First-principles data

crystal; space group; functional; E_form [eV per atom]; lab value
In6Sb2As3P; P1; r²SCAN+rVV10; -0.29; -
ilmenite-type magnesium metagermanate; -; HSE06+D3; -2.31; MgGeO3 (phase not stated): formation enthalpy = -1208.3 kJ/mol, or -2.5046 eV/atom (298 K)
HgCdP4; F222; r²SCAN+rVV10; -0.07; -
AgCuI2; I-42d; HSE06+D3; -0.27; -
Sc2CSe; P63/mmc; r2SCAN; -1.38; -
Pd2SbTe3; Cm; r²SCAN+rVV10; -0.34; -
GeSiTe2; P63mc; r2SCAN; 0.02; -
Ti30WMo6N39; P-31m; PBEsol; -1.62; -
SrWN2; P63/mmc; r2SCAN; -0.79; -
TaZn2P3; Cmc21; r2SCAN; -0.26; -
Ni4GeSi; Pmn21; revTPSS; -0.50; -
Cs2Rb2BaSrTh2O8; P2; r2SCAN; -2.77; -
Ra4HfZr2TaO12; P4/mmm; r2SCAN; -3.41; -
PdSeO3; P21/m; r²SCAN+rVV10; -0.70; -
Li4Sc3Zr7Ir8Cu3Sn6Sb4; Cm; r2SCAN; -0.82; -
ScZr2HgB5; P-3m1; r2SCAN; -0.90; -
Y5InAs4; Cmcm; r2SCAN; -1.56; -
NaCu6O8; Fm-3m; r²SCAN+U; -0.72; -
Cu2Si7O15; P21; HSEsol; -2.65; -
MnNiSi; P-62m; r2SCAN; -0.52; -
OsSbSe; P21/c; r²SCAN+rVV10; -0.15; -
Mg3Sc4N6; R-3m; r2SCAN; -1.50; -
TmAgS2; I41md; r2SCAN; -1.55; -
Mg2Al2Se5; C2; r²SCAN+rVV10; -1.20; -
alpha-Hg; R-3m; r²SCAN+rVV10; 0.00; -
RbPaSb2; R-3m; r²SCAN+rVV10; -0.59; -
YCoGe2; Cmcm; r2SCAN; -0.61; -
Sm2ReBC; Pnma; r2SCAN; -0.35; -
Ti3Sn2N2; R-3m; PBEsol; -1.16; -
NaMg2Ti2Nb6N11; R-3m; r2SCAN; -1.36; -
Ru2PtAl4; I4/mmm; r2SCAN; -0.89; -
CuAu-ordered InGaP2; P-4m2; r²SCAN+rVV10; -0.41; -